Simulation summary

[r2SCAN ΔSCF on r2SCAN+rVV10 geometries] silanol-terminated α-quartz SiO2(0001) slab (geminal SiOH: 9.7 nm⁻²), N atom (in C12H33N4Zr; bonded to H, 2 C and Zr; donating an H bond to O) of reacted Zr(NEtMe)4 (turned into C12H33N4Zr (with H from the slab, on O)), adsorbed at a surface density of 0.70 × 10¹⁴ per cm² (remark: not checked against measurements; other products may be lower): shift in nitrogen 1s binding energy from that of nitrogen bonded to 2 C and Zr in gaseous tetrakis(ethylmethylamino)zirconium = 2.64 eV, initial-state part of the N 1s shift (relative to N bonded to 2 C and Zr in gaseous Zr(NEtMe)4) = 2.63 eV, final-state (screening) part of the N 1s shift (relative to N bonded to 2 C and Zr in gaseous Zr(NEtMe)4) = 0.01 eV
[LAK on r2SCAN geometries] a-InGaZnO4 (cooling rate 270 K/ps), O atom (bonded to 1 In, 2 Ga and 1 Zn at 1.84 to 2.29 Å), quenched sample no. 1, free of defects (remark: such values missed their lab check; a learned potential made the glass): ¹⁷O C_Q = -1.82 MHz
[harmonic transition-state theory on RPBE//rev-vdW-DF2] loss of one O atom from adsorbed HCO to the N/Ti-terminated TiN(100) surface, leaving CH* and O*: 200 °C forward rate constant, log10(k/s⁻¹) = 5.3, 300 °C forward rate constant, log10(k/s⁻¹) = 6.6, 400 °C forward rate constant, log10(k/s⁻¹) = 7.5, log₁₀(k_−1/s⁻¹), reverse step, per site with θ = 1 for each reacting adsorbate, T = 300 °C = 4.0
[rev-vdW-DF2] hydroxylated (-111) surface of monoclinic HfO2 with 2.3 terminal OH/nm² and 2.3 bridging OH/nm², band of the rock of CH3 bonded to N (the 2nd highest in wavenumber of 3 such; one mode per cell) at the reacting site after the step O-H* + SiMe2(NMe2)2 → O-SiMe2(NMe2)* + HNMe2, 1.3 nm² surface cell (remark: such values missed their lab check in r2SCAN+rVV10; the product may have lower forms): harmonic normal-mode frequency = 1148 cm-1
[RPBE//rev-vdW-DF2] formation of Ru(CH3C(O)CHC(CH2)O)(acac)* and H* from Ru(acac)2* on Ru(10-15), acac: acetylacetonate (remark: this method puts whole depositions too far uphill): ΔE_rxn (species adsorbed separately) = -0.59 eV
[rev-vdW-DF2] MoH2(cyclo[C(CHCH3)CHCHCHCH])(EtCp) adsorbed on Mo(110) (remark: this method missed its lab check): formation energy w.r.t. Mo(s) + CH4(g) + H2(g) = 9.15 eV
[DFT (r2SCAN)] Si, defect pair of interstitial Na and a substitutional B atom, charge 0, C3v symmetry, atom: the defect's B, with 4 Si and 1 Na as neighbours: on-site IFC along the stiffest principal axis (rest of the lattice fixed) = 16.6 eV/Å², on-site IFC (intermediate axis, other atoms fixed) = 9.10 eV/Å², lowest eigenvalue of the single-atom Hessian (all other atoms frozen) = 8.87 eV/Å²